Computed values

compound, space group, theory, result
Bi2CdS4, "C2/m, No. 12", r²SCAN+D4, hole mass in the heaviest direction 3.72 mₑ; holes' distance to the next band at their edge 0.25 eV; complexity factor of the holes 4.2
SrCdSn2O6, R3, r²SCAN, "hole mass in the heaviest direction 10.94 mₑ; holes' distance to the next band at their edge 0.28 eV; electrons' least distance to the next band, among the states near their edge 4.24 eV; holes' least distance to the next band, among the states near their edge 0.06 eV"